r²SCAN predicts that the Ti-Cu-Al compound TiCu4Al3 (P4/mmm) has an average volume per atom of 13.2 A^3/atom.

MS0 gives copper silver bromide (Cu3AgBr4) (P-43m) an average volume per atom of 24.4 A^3/atom.

PBEsol gives Hf2N2S (P-3m1) (uniaxial [0001] strain of +2.25%) an average volume per atom of 14.2 A^3/atom.

GFN1-xTB (tight binding) gives ordered Mo0.75W0.25Se3 (R-3) an average volume per atom of 21.1 A^3/atom.

LDA predicts that Li2ZnBr2Cl2 (Cmm2) has an average volume per atom of 22.7 A^3/atom.

PBEsol gives the W-Pd compound WPd2 (Immm) (+1% isotropic strain within the (001) plane) an average volume per atom of 14.8 A^3/atom.

rVV10 predicts that PSb (P-3m1) has an average volume per atom of 28.5 A^3/atom.

r²SCAN predicts that CdHgS2 (C2) (+1.2% biaxial strain in the (010) plane) has an average volume per atom of 23.1 A^3/atom.

HSE06 gives KNa2Au3P2 (R-3m) an average volume per atom of 23.8 A^3/atom.

GFN1-xTB (tight binding) predicts that gallium aluminum phosphide (Ga2AlP3) (I-4m2) (at 1.5 GPa) has an average volume per atom of 21.7 A^3/atom.

PBEsol predicts that the Y-Fe-Mg compound Y3Fe2Mg (P4/mmm) has an average volume per atom of 21.4 A^3/atom.

B3LYP gives Cu3S3SeV (R3m) (uniaxial [11-20] strain of +0.75%) an average volume per atom of 22.3 A^3/atom.

r²SCAN gives the Ba-Sr-Sn compound BaSrSn (F-43m) an average volume per atom of 46.5 A^3/atom.

r²SCAN predicts that BaMgCu2Si2 (P-3m1) has an average volume per atom of 19.5 A^3/atom.

PBEsol predicts that scandium manganese gold carbide (Sc2MnAuC) (P4/mmm) (remark: not the ground state; doubtful: the cells may be in different spin or electronic states, so their differences needn't come from the stated change) has an average volume per atom of 15.1 A^3/atom.

HSE06 gives copper aluminum telluride (CuAlTe2) (R3m) an average volume per atom of 27.8 A^3/atom.